Calculated properties

an O vacancy with 2 N in place of 2 O beside it near the interface of Al2O3 on cation-terminated In0.5Ga0.5As(001), 0.1 Å into the In0.5Ga0.5As from interface 1, the upper cation-terminated (001) face of In0.5Ga0.5As against Al2O3
functional: hybrid DFT (HSE06)
remark: one site in one model; one charge is only metastable; this method missed its lab check
ε(+2/+1) − E$_{VBM}$, In$_{0.5}$Ga$_{0.5}$As: -0.58 eV
ε(+2/0) − E$_{VBM}$, In$_{0.5}$Ga$_{0.5}$As: -0.62 eV
ε(+1/0) − E$_{VBM}$, In$_{0.5}$Ga$_{0.5}$As: -0.66 eV
ε(0/-1) − E$_{VBM}$, In$_{0.5}$Ga$_{0.5}$As: 0.64 eV